First-principles data

ZnMg₃Cd₂Te₆ (P1, no. 1) by LDA (remark: doubtful: it includes the strain energy of another functional's geometry) → E_mix (ref. CdZn₂Te₃ and CdMg₂Te₃, both Imm2) 5.598 meV per atom